DFT results

According to r2SCAN meta-GGA, Hf4 N3 [#139] has a volumetric mass density of 13.55 g cm⁻³, an average nearest-neighbour interatomic distance of 2.226 Å, a unit-cell edge length a of 4.515 Å, a cell length c of 9.091 Å and an average distance from the Hf site to its first coordination shell of 2.253 Å. According to HSE06 hybrid DFT, ordered Cd0.75Hg0.25Se0.25S0.5Te0.25 [#8] has a volumetric mass density of 5.844 g cm⁻³, an average nearest-neighbour interatomic distance of 2.614 Å, a unit-cell edge length a of 16.00 Å, a b-axis length of 4.341 Å, a cell length c of 7.490 Å and a β (conventional cell) of 117.9 deg. At the DFT (PBEsol) level, Br1 O4 Sb2 Sm1 [#123] shows a volumetric mass density of 6.886 g cm⁻³, an average nearest-neighbour interatomic distance of 2.341 Å, a unit-cell edge length a of 3.802 Å, a cell length c of 8.974 Å and an average of the 4 shortest interatomic distances from the Sb site of 2.164 Å. At the r2SCAN meta-GGA level, ordered AlP0.5As0.25Sb0.25 [#115] shows a volumetric mass density of 3.289 g cm⁻³, an average nearest-neighbour interatomic distance of 2.439 Å, a unit-cell edge length a of 4.029 Å, a cell length c of 11.40 Å and an average of the 4 shortest interatomic distances from the Al site of 2.470 Å. According to r2SCAN+rVV10, P1 Pb1 [#12] has a volumetric mass density of 7.679 g cm⁻³, an average nearest-neighbour interatomic distance of 2.590 Å, a unit-cell edge length a of 19.10 Å, a b-axis length of 3.288 Å, a cell length c of 10.07 Å and a β (conventional cell) of 102.3 deg. At the HSE06 hybrid DFT level, TlMgBiBr6 [P312] shows a volumetric mass density of 4.592 g cm⁻³, an average nearest-neighbour interatomic distance of 2.792 Å, a unit-cell edge length a of 7.204 Å, a cell length c of 7.379 Å and an average of the 6 shortest interatomic distances from the Tl site of 3.390 Å. At the HSE06 hybrid DFT level, Ag1 As1 Ca1 O4 [#82] shows a volumetric mass density of 3.814 g cm⁻³, an average nearest-neighbour interatomic distance of 1.869 Å, a unit-cell edge length a of 4.933 Å, a cell length c of 10.26 Å and an average of the 4 shortest interatomic distances from the Ca site of 2.238 Å. At the r2SCAN meta-GGA level, O1 Pd1 Rb2 Se1 [#44] shows a volumetric mass density of 5.141 g cm⁻³, an average nearest-neighbour interatomic distance of 2.495 Å, a unit-cell edge length a of 3.425 Å, a b-axis length of 9.908 Å, a cell length c of 7.088 Å and an average of the 2 shortest interatomic distances from the O site of 2.179 Å.